Calculated properties

a-InGaZnO$_4$ cooled at a rate of 270 × 10¹² K/s, O atom (bonded to 2 In and 2 Zn; 3.83 Å from the defect) at an O vacancy (charge 0; the missing O was bonded to 1 In, 1 Ga and 1 Zn; nearest metals Ga at 1.6 Å, In at 2.4 Å, Zn at 2.5 Å, Zn at 2.8 Å and In at 3.0 Å) by r2SCAN (remark: not checked against measurements; a learned potential made the glass; it may ionize in a larger cell; with the core hole its sign may differ) => ΔE$_B$(O 1s, initial state) with respect to the pristine-film O average 0.14 eV, initial-state contribution to the O 1s binding energy shift, referenced to the same atom with no defect present 0.06 eV
amorphous In-Zn oxide (In:Zn = 1:3), O atom (bonded to 2 In and 2 Zn; 3.65 Å from the defect) at an O vacancy holding one H (charge -1; as H on metal; the missing O was bonded to 4 Zn; nearest metals Zn at 1.3 Å, Zn at 1.7 Å, Zn at 1.7 Å, Zn at 2.8 Å and In at 3.3 Å) by r2SCAN (remark: not checked against measurements; a learned potential made the glass; it may ionize in a larger cell; metals trap two of the electrons, and in HSE06 such forms are almost never as stable as charge +1; includes a lasting rearrangement of the glass; without the cell's charged background, about 0.2 eV higher per unit of positive charge; with the core hole its sign may differ) => ΔE$_B$(O 1s, initial state) with respect to the pristine-film O average -0.19 eV, initial-state contribution to the O 1s binding energy shift, referenced to the same atom with no defect present 0.02 eV
amorphous mixed oxide of indium, gallium and zinc in the atomic proportions 3:1:1, O atom (bonded to 3 In; 2.94 Å from the defect) at an O vacancy holding one H (charge +1; as H on metal; the missing O was bonded to 1 In and 3 Zn; nearest metals Zn at 2.0 Å, Zn at 2.1 Å, Zn at 2.4 Å, In at 2.5 Å and In at 3.0 Å) by r2SCAN (remark: not checked against measurements; a learned potential made the glass; without the cell's charged background, about 0.2 eV higher per unit of positive charge; with the core hole its sign may differ) => ΔE$_B$(O 1s, initial state) with respect to the pristine-film O average -0.37 eV, initial-state contribution to the O 1s binding energy shift, referenced to the same atom with no defect present -0.10 eV
amorphous In-Ga-Zn oxide (In:Ga:Zn = 1:1:2), O atom (bonded to 1 In, 1 Ga and 2 Zn; 3.36 Å from the defect) at interstitial H (charge -1; as H on metal; nearest metals Zn at 1.7 Å, Ga at 1.7 Å, Zn at 2.9 Å, Zn at 3.0 Å and In at 3.3 Å) by r2SCAN (remark: not checked against measurements; a learned potential made the glass; usually not the lowest form at this charge; includes a lasting rearrangement of the glass; without the cell's charged background, about 0.2 eV higher per unit of positive charge; with the core hole its sign may differ) => ΔE$_B$(O 1s, initial state) with respect to the pristine-film O average -0.01 eV, initial-state contribution to the O 1s binding energy shift, referenced to the same atom with no defect present -0.18 eV
amorphous mixed oxide of indium, gallium and zinc in the atomic proportions 5:1:3, O atom (bonded to 2 In, 1 Ga and 1 Zn; 3.10 Å from the defect) at an O vacancy holding one H (charge -1; as H on metal; the missing O was bonded to 1 Ga and 2 Zn; nearest metals In at 1.6 Å, In at 1.8 Å, Zn at 1.9 Å, Zn at 3.5 Å and In at 3.6 Å) by r2SCAN (remark: not checked against measurements; a learned potential made the glass; it may ionize in a larger cell; metals trap two of the electrons, and in HSE06 such forms are almost never as stable as charge +1; without the cell's charged background, about 0.2 eV higher per unit of positive charge; with the core hole its sign may differ) => ΔE$_B$(O 1s, initial state) with respect to the pristine-film O average 0.82 eV, initial-state contribution to the O 1s binding energy shift, referenced to the same atom with no defect present 0.03 eV
amorphous form of In$_2$O$_3$, O atom (bonded to 4 In; 3.15 Å from the defect) at an O vacancy holding two H (charge 0; as two H on metals; the missing O was bonded to 4 In; nearest metals In at 2.0 Å, In at 2.1 Å, In at 2.9 Å, In at 3.2 Å and In at 3.6 Å) by r2SCAN (remark: not checked against measurements; a learned potential made the glass; the structure isn't a minimum in HSE06; with the core hole its sign may differ) => ΔE$_B$(O 1s, initial state) with respect to the pristine-film O average 0.29 eV, initial-state contribution to the O 1s binding energy shift, referenced to the same atom with no defect present 0.16 eV
amorphous indium zinc oxide with an atomic In:Zn ratio of 1:1, O atom (bonded to 3 In; to 3 In and 1 Zn without the defect; 1.94 Å from the defect) at an O vacancy (charge +2; the missing O was bonded to 4 In; nearest metals In at 1.8 Å, In at 2.3 Å, In at 2.7 Å, In at 2.7 Å and In at 3.4 Å) by r2SCAN (remark: not checked against measurements; a learned potential made the glass; the structure isn't a minimum in HSE06; includes a lasting rearrangement of the glass; without the cell's charged background, about 0.2 eV higher per unit of positive charge; with the core hole its sign may differ) => ΔE$_B$(O 1s, initial state) with respect to the pristine-film O average -0.01 eV, initial-state contribution to the O 1s binding energy shift, referenced to the same atom with no defect present -0.12 eV
amorphous In-Ga-Zn oxide (In:Ga:Zn = 10:1:1), O atom (bonded to 4 In; to 3 In without the defect; 2.66 Å from the defect) at interstitial H (charge -1; as H on metal; nearest metals In at 1.8 Å, In at 2.1 Å, In at 2.8 Å, In at 2.8 Å and In at 2.8 Å) by r2SCAN (remark: not checked against measurements; a learned potential made the glass; usually not the lowest form at this charge; without the cell's charged background, about 0.2 eV higher per unit of positive charge; with the core hole its sign may differ) => ΔE$_B$(O 1s, initial state) with respect to the pristine-film O average -0.17 eV, initial-state contribution to the O 1s binding energy shift, referenced to the same atom with no defect present -0.05 eV